First-principles data

SevenNet-l3i5 (machine-learned potential) gives LiPd (space group P6̄m2, hexagonal) a K0 of 77 GPa.